Calculated properties

the reactant complex of the gas-phase protolysis ReF6 + N2H4 → Re(NH2NH)F5 + HF, doublet | ωB97X-D3(BJ) (remark: spin-contaminated) | entropy at 298 K and 1 bar relative to the separated reactants: -171.7 J/(mol K) | total Hirshfeld charge on the first reactant's atoms: -0.33 e | net spin population on the first reactant's atoms: 1.00
Mo(NH₂)₂Cl₃···NH₃ precursor complex on the gas-phase protolysis pathway to Mo(NH₂)₃Cl₂ + HCl, doublet | ωB97X-D3(BJ) | entropy at 298 K and 1 bar relative to the separated reactants: -141.1 J/(mol K) | total Hirshfeld charge on the first reactant's atoms: -0.22 e | net spin population on the first reactant's atoms: 1.00
intermediate minimum on the potential energy surface for the gas-phase ligand exchange AlF₃ + In(CH₃)₃ → Al(CH₃)F₂ + In(CH₃)₂F, singlet, with both the old and the new bonds | ωB97X-D3(BJ) | entropy at 298 K and 1 bar relative to the separated reactants: -172.7 J/(mol K) | total Hirshfeld charge on the first reactant's atoms: -0.34 e
intermediate of the gas-phase ligand exchange Rh(C2H4)2(acac) + GeH4 → RhH(C2H4)2 + GeH3OC(CH3)(CHC(CH3)(O)), singlet, whose only reacting bonds are the old Rh-O and the new Rh-H; acac: acetylacetonate | ωB97X-D3(BJ) | entropy at 298 K and 1 bar relative to the separated reactants: -132.8 J/(mol K) | Rh-Ge distance (additional bond between the two reactants): 2.40 Å | Rh-Ge Mayer bond order (additional bond between the two reactants): 0.85 | C-Ge distance (additional bond between the two reactants): 2.73 Å | C-Ge Mayer bond order (additional bond between the two reactants): 0.12 | total Hirshfeld charge on the first reactant's atoms: 0.16 e
initial complex formed between Ta(CH₃)₃Cl₂ and SiCl₂ in the gas phase en route to the insertion product Ta(SiCl₃)(CH₃)₃Cl, singlet | ωB97X-D3(BJ) | entropy at 298 K and 1 bar relative to the separated reactants: -171.0 J/(mol K) | Ta-Cl distance (additional bond between the two reactants): 2.87 Å | Ta-Cl Mayer bond order (additional bond between the two reactants): 0.29 | total Hirshfeld charge on the first reactant's atoms: 0.08 e
intermediate minimum on the potential energy surface for the gas-phase ligand exchange MoI₄ + Zn(C₂H₅)₂ → Mo(C₂H₅)I₃ + Zn(C₂H₅)I, triplet, with both the old and the new bonds, off the path | ωB97X-D3(BJ) | entropy at 298 K and 1 bar relative to the separated reactants: -176.0 J/(mol K) | Mo-Zn distance (additional bond between the two reactants): 2.75 Å | Mo-Zn Mayer bond order (additional bond between the two reactants): 0.16 | I-Zn distance (additional bond between the two reactants): 2.83 Å | I-Zn Mayer bond order (additional bond between the two reactants): 0.20 | total Hirshfeld charge on the first reactant's atoms: 0.02 e
intermediate of the gas-phase ligand exchange Ir(acac)(cod) + AlI3 → Ir(cod)I + Al(acac)I2, singlet, with both the old and the new bonds; acac: acetylacetonate, cod: 1,5-cyclooctadiene | ωB97X-D3(BJ) | entropy at 298 K and 1 bar relative to the separated reactants: -184.4 J/(mol K) | total Hirshfeld charge on the first reactant's atoms: 0.11 e
the product complex of the gas-phase ligand exchange InH(CH3)2 + BH3 → InH2(CH3) + BH2CH3, singlet | ωB97X-D3(BJ) | entropy at 298 K and 1 bar relative to the separated reactants: -153.9 J/(mol K) | In-B distance (additional bond between the two reactants): 2.41 Å | In-B Mayer bond order (additional bond between the two reactants): 0.32 | In-H distance (additional bond between the two reactants): 1.96 Å | In-H Mayer bond order (additional bond between the two reactants): 0.34 | total Hirshfeld charge on the first reactant's atoms: 0.23 e
product complex for the gas-phase protonolysis reaction TiHBr₃ + H₂ → TiH₂Br₂ + HBr, singlet | ωB97X-D3(BJ) | entropy at 298 K and 1 bar relative to the separated reactants: -85.5 J/(mol K) | total Hirshfeld charge on the first reactant's atoms: -0.04 e
reactant complex of the gas-phase abstraction Ni(Me-amd)2 + OH → Ni(CH3NC(CH2)NCH3)(Me-amd) + H2O, doublet; Me-amd: N,N'-dimethylacetamidinate | ωB97X-D3(BJ) | entropy at 298 K and 1 bar relative to the separated reactants: -141.9 J/(mol K) | Ni-O distance (additional bond between the two reactants): 1.81 Å | Ni-O Mayer bond order (additional bond between the two reactants): 1.03 | total Hirshfeld charge on the first reactant's atoms: 0.28 e | net spin population on the first reactant's atoms: 0.97
reactant complex of the gas-phase protolysis Ni(tmeda)Cl2 + (CH3)2NNH2 → Ni(CH3N(CH3)NH)(tmeda)Cl + HCl, triplet; tmeda: tetramethylethylenediamine | ωB97X-D3(BJ) | entropy at 298 K and 1 bar relative to the separated reactants: -200.0 J/(mol K) | total Hirshfeld charge on the first reactant's atoms: -0.10 e | net spin population on the first reactant's atoms: 1.93
reactant complex of the gas-phase abstraction Cu(Me-amd) + Cl → Cu(CH3NC(CH3)NCH2) + HCl, doublet; Me-amd: N,N'-dimethylacetamidinate | ωB97X-D3(BJ) | entropy at 298 K and 1 bar relative to the separated reactants: -113.5 J/(mol K) | Cu-Cl distance (additional bond between the two reactants): 2.12 Å | Cu-Cl Mayer bond order (additional bond between the two reactants): 1.02 | total Hirshfeld charge on the first reactant's atoms: 0.43 e | net spin population on the first reactant's atoms: 0.92
reactant-side complex in the gas-phase protolytic ligand exchange InF₃ + HN(CH₃)₂ → In(N(CH₃)₂)F₂ + HF, singlet | ωB97X-D3(BJ) | entropy at 298 K and 1 bar relative to the separated reactants: -153.6 J/(mol K) | total Hirshfeld charge on the first reactant's atoms: -0.36 e
product complex for the gas-phase ligand-exchange reaction WHBr₄ + AlH₃ → WH₂Br₃ + AlH₂Br, doublet | ωB97X-D3(BJ) (ωB97X-V for some structures) | entropy at 298 K and 1 bar relative to the separated reactants: -145.6 J/(mol K)
precursor complex in the gas-phase ligand metathesis of HfH₂(CH₃O)₂ with AlH₃ giving HfH₃(CH₃O) and AlH₂(CH₃O), singlet | ωB97X-D3(BJ) | entropy at 298 K and 1 bar relative to the separated reactants: -153.6 J/(mol K) | Hf-Al distance (additional bond between the two reactants): 2.92 Å | Hf-Al Mayer bond order (additional bond between the two reactants): 0.38 | H-Al distance (additional bond between the two reactants): 1.70 Å | H-Al Mayer bond order (additional bond between the two reactants): 0.51 | total Hirshfeld charge on the first reactant's atoms: 0.09 e
product complex for the gas-phase ligand-exchange reaction Ir(CH₃)₃F₃ + Al(CH₃)₃ → Ir(CH₃)₄F₂ + Al(CH₃)₂F, doublet | ωB97X-D3(BJ) | entropy at 298 K and 1 bar relative to the separated reactants: -204.7 J/(mol K) | F-Al distance (additional bond between the two reactants): 1.81 Å | F-Al Mayer bond order (additional bond between the two reactants): 0.61 | total Hirshfeld charge on the first reactant's atoms: -0.03 e | net spin population on the first reactant's atoms: 0.96